- threefold-coordinated Ge with two Si and one Ge neighbours and an unpaired dangling bond, near SiO2 on relaxed Si0.5Ge0.5(001), at a depth of 0.9 Å in the Si0.5Ge0.5 from interface 1: r²SCAN (remark: one site in one model; shallow levels aren't counted) stable defect charge at EF − EV = 0, with EV that of Si0.5Ge0.5 0.00 e, q(EF = E_CBM), Si0.5Ge0.5 -1 e